rhombohedral Ca₂NBr (calcium nitride bromide) [R-3m], (11-20)-oriented surface, 7.3-Å-thick slab; r²SCAN; ionisation energy: 3.11 eV
Li2TlMnBr6 [P-1], (100) surface, 15.6 Å film; r²SCAN (remark: doubtful: the cells may differ in a second way, such as a distortion that only some of them made, so their differences needn't come from the stated change); ionisation energy: 6.73 eV
hexagonal SrHOBr [P6₃mc], (11-20)-oriented surface, 8.3-Å-thick slab; r²SCAN+D3(BJ); ionisation energy: 6.26 eV
monoclinic CdClI [P2₁/m], nanosheet, 1 monolayer; r²SCAN+D3(BJ); ionisation energy: 6.73 eV
monoclinic Mg₂VBr₆ [C2/m], nanosheet, 1 monolayer; rev-vdW-DF2; ionisation energy: 4.89 eV
rhombohedral YInSe₃ [R3c], (11-20)-oriented surface, 14.1-Å-thick slab; HSE; ionisation energy: 6.41 eV
CuI [P-3m1], sheet, 1 layer; DFT-LDA; ionisation energy: 5.01 eV; vs measured: CuI (F-43m): ionisation energy = 6 eV (photoemission threshold)
half-Heusler ZrPdGe, (110)-oriented surface, 10.8-Å-thick slab; mTASK; ionisation energy: 3.34 eV
orthorhombic Mg₂ZnO₃ [Cmc2₁], (100)-oriented surface, 4.9-Å-thick slab; GGA-PBEsol; ionisation energy: 5.20 eV
monoclinic Ga₂Si₂O₇ [P2₁/c], (010)-oriented surface, 14.1-Å-thick slab; r²SCAN+D3(BJ); ionisation energy: 8.13 eV
Ga5P4Sb [Cm], (010) surface, 3.9 Å film; r²SCAN; ionisation energy: 5.60 eV
monoclinic GaAl₄P₄As [Cm], (010)-oriented surface, 5.8-Å-thick slab; HSEsol; ionisation energy: 6.02 eV